Simulation summary

- Cu$_{2}$HgIn$_{2}$SeS$_{4}$ in Cm, no. 8: DFT (LDA) (remark: doubtful: it includes the strain energy of another functional's geometry) energy of mixing from Cu2HgIn2S5 and Cu2HgIn2Se5 in the Cm structure 4.950 meV/atom